1. γ-TiFeH2 (Cmmm, #65): DFT (PBE) volumetric mass density 5.79 g cm⁻³, energy relative to competing phases 85 meV/atom, cohesive energy (E_coh) 3.97 eV per atom, DOS at the Fermi level 0.56 per eV per atom [observed: TiFeH2 (phase not stated): density = 5.47 g/cm³]
2. monoclinic Li2TcBr6 (C2/m, #12): r²SCAN+rVV10 V/N 25.7 Å^3/atom